Computed values

At the hybrid DFT (HSE06) level, the (11-20) facet of BrCa<sub>2</sub>H<sub>3</sub> in P-3m1 (t<sub>film</sub> = 11.6 Å) shows a film thickness t from the outermost nuclear positions of 10.19 Å and a minimum atomic pair distance r<sub>min</sub> of 2.174 Å.

At the DFT (r2SCAN) level, the (10-11) facet of Ag<sub>5</sub>Al<sub>2</sub> in R-3m (t<sub>film</sub> = 5.0 Å) (remark: doubtful: the cells may differ in a second way, such as a distortion that only some of them made, so their differences needn't come from the stated change) shows a film thickness t from the outermost nuclear positions of 4.513 Å.